GGA-PBEsol gives Cs₃NaPd₂H₄ (space group Amm2) a density of 4.431 g/cm³, a mean distance to the nearest neighbour of 2.193 Å, a lattice constant a of 5.930 Å, a lattice constant b of 5.920 Å, a lattice constant c of 13.63 Å and a mean distance from the Na site to its 5 nearest neighbours of 3.047 Å.
r²SCAN predicts that MnAg₃ (space group Pm-3m) (remark: not the ground state) has a density of 9.179 g/cm³, a mean distance to the nearest neighbour of 2.893 Å, a lattice constant a of 4.091 Å and a mean distance from the Ag site to its 12 nearest neighbours of 2.893 Å.
r²SCAN predicts that Ti₅Ir₃ (space group Im-3m) has a density of 11.30 g/cm³, a mean distance to the nearest neighbour of 2.690 Å, a lattice constant a of 6.212 Å and a mean distance from the Ir site to its 8 nearest neighbours of 2.690 Å.
r2SCAN+rVV10 predicts that FeNiCl₆ (space group P-31m) has a density of 3.054 g/cm³, a mean distance to the nearest neighbour of 2.314 Å, a lattice constant a of 5.971 Å, a lattice constant c of 5.763 Å and a mean distance from the Fe site to its 6 nearest neighbours of 2.358 Å.
r²SCAN predicts that AlNi₇ (space group P2/m) has a density of 8.401 g/cm³, a mean distance to the nearest neighbour of 2.459 Å, a lattice constant a of 4.234 Å, a lattice constant b of 2.535 Å, a lattice constant c of 8.228 Å and a β of the conventional cell of 101.5 °.
r²SCAN gives BeHg₄S₅ (space group P3m1) a density of 6.804 g/cm³, a mean distance to the nearest neighbour of 2.408 Å, a lattice constant a of 4.015 Å, a lattice constant c of 33.97 Å and a mean distance from the Be site to its 4 nearest neighbours of 2.312 Å.
r²SCAN predicts that BaVSe₃ (space group Pm-3m) has a density of 5.617 g/cm³, a mean distance to the nearest neighbour of 2.712 Å, a lattice constant a of 5.009 Å and a mean distance from the Se site to its 2 nearest neighbours of 2.505 Å.
r2SCAN+rVV10 gives Hf₃Mo₂Se₉Te (space group P3m1) a density of 7.316 g/cm³, a mean distance to the nearest neighbour of 2.630 Å, a lattice constant a of 3.628 Å, a lattice constant c of 31.17 Å and a mean distance from the Mo site to its 6 nearest neighbours of 2.628 Å.
GGA-PBEsol predicts that ScCoC₂ (space group Amm2) has a density of 5.193 g/cm³, a mean distance to the nearest neighbour of 1.771 Å, a lattice constant a of 3.205 Å, a lattice constant b of 4.429 Å, a lattice constant c of 5.763 Å and a mean distance from the Co site to its 4 nearest neighbours of 1.902 Å.
r²SCAN predicts that Nb₃Cr (space group P4/mmm) has a density of 8.393 g/cm³, a mean distance to the nearest neighbour of 2.737 Å, a lattice constant a of 3.172 Å, a lattice constant c of 6.503 Å and a shortest distance from Cr to another atom of 2.703 Å.
r²SCAN predicts that NiPt2Ge2 (space group P4/mbm) (at 5 GPa) has a density of 13.59 g/cm³, a mean distance to the nearest neighbour of 2.480 Å and a mean distance from the Pt site to its 13 nearest neighbours of 2.857 Å.
r²SCAN predicts that Al₂Sc₃Ga₂N₇ (space group I4mm) has a density of 5.005 g/cm³, a mean distance to the nearest neighbour of 2.065 Å, a lattice constant a of 3.077 Å, a lattice constant c of 29.87 Å and a mean distance from the Al site to its first shell of neighbours of 2.099 Å.